First-principles data

DD-PBE0 predicts that N on O's site in amorphous InGaZnO4 (cooled at 3 K/ps) (mean over sites) (remark: a learned potential made the glass; not checked against measurements, and a related check on crystals missed; a single hole may be bound too weakly) has a transition level below conduction band (+1/0) of 1.35 eV, a transition level below conduction band (0/-1) of 1.35 eV, a transition level above valence band (+1/0) of 2.18 eV and a transition level above valence band (0/-1) of 2.19 eV.

DD-PBE0 on HSE06 geometries gives Fe on Zr's site in monoclinic ZrO2 (space group P21/c) (charge -1, spin 5/2, about C1 symmetry) a net spin on all the Fe atoms of 4.27 electrons, a net spin on all the O atoms of 0.69 electrons and a net spin on all the Zr atoms of 0.04 electrons.

PBEsol ΔSCF on r2SCAN+rVV10 geometries gives a Cl atom (bonded to Zr) of intact adsorbed ZrCl4 on β-Si3N4(0001) with 6.0 NH2 and 6.0 NH per nm² (coverage 0.67 per nm²) (remark: its lab check passed, but had no case like this; less sure, as electrons probably drifted into a level that the hole pulls down) a core-level Cl 2p3/2 binding energy (from the vacuum level of the adsorbate-free surface, calibrated to one measured line) of 202.91 eV.

DFT (LDA) predicts that Hf$_{0.5}$Zr$_{0.5}$O$_2$:Ca (Pca2₁, 3.12% cation-site substitution, 1.56% of O sites vacant for charge balance) ((111) film at +3% biaxial strain, one quasi-random Zr16Hf15CaO63 cell) (remark: not checked against measurements) has a lattice constant a of 5.253 Å, a lattice constant b of 5.068 Å and a lattice constant c of 5.077 Å.